Computed values

Crystal, Case, Theory, Remark, Parent bulk phase energy with the monoclinic (P21/c) bulk set to zero [meV per cation]
vacuum-separated ZrO2 (110) slab containing 2 cation planes and constructed from the tetragonal structure (space group P42/nmc), "Miller indices based on a 3.6 × 3.6 × 5.2 Å unit cell, relaxed in-plane lattice constants, areas taken before relaxation, unpassivated", PBEsol on r2SCAN+rVV10 geometries, not checked against measurements, 78.7
a free-standing (101) film of 8 cation layers cut from polar orthorhombic (Pca21) HfO2, "polar axis c, with 1 × (O replaced by 2 Cl) on each face per 36 Å² cell", LDA on r2SCAN+rVV10 geometries, not checked against measurements, 48.6